Computed values

With PBEsol, we obtain for tetragonal Cs2Ag2TiSe4 (P42/mcm, #132) (remark: without LO-TO splitting) an ω_max(Γ) of 332 cm-1.

Calculations on ZrHfO4 (P-4m2) (+2% biaxial strain in the (001) plane) with PET-OMat-S (machine-learned potential) (remark: without LO-TO splitting) yield an ω_max(Γ) of 614 cm-1.